DFT results

formula & symmetry & system & functional & result \\
\hline
orthorhombic aluminum orthoniobate & Pbcn & at 600 K & r²SCAN & third-order force as a percentage of the second-order force for classical thermal displacements 18; percentage contribution of four-phonon processes to the scattering of heat-carrying phonons 16; wave-like tunneling share of κ$_L$ in percent 36 \\
tetragonal BaYSe$_2$F & P4/mmm & - & HSE & high-frequency dielectric constant 4.92; refractive index (RI) 2.22; birefringence magnitude 0.299; sub-bandgap reflectance 0.143; α$_{el}$ 18.1 Å³ per formula unit \\
rhombohedral CaLaPS & R3m & - & r2SCAN+rVV10 & one-dimensional rms displacement of Ca atoms at 298 K 0.092 Å; one-dimensional rms displacement of La atoms at 298 K 0.079 Å; one-dimensional rms displacement of P atoms at 298 K 0.084 Å; one-dimensional rms displacement of S atoms at 298 K 0.090 Å \\
rhombohedral zinc carbodiimide & R$\bar{3}$m & p-type transport & HSE06 with spin–orbit coupling & Seebeck coefficient at 300 K and a carrier concentration of 1e+18 cm⁻³ 722 uV/K; Seebeck coefficient at 300 K and a carrier concentration of 1e+19 cm⁻³ 524 uV/K; Seebeck coefficient at 300 K and a carrier concentration of 1e+20 cm⁻³ 326 uV/K; Seebeck coefficient at 300 K and a carrier concentration of 1e+21 cm⁻³ 136 uV/K \\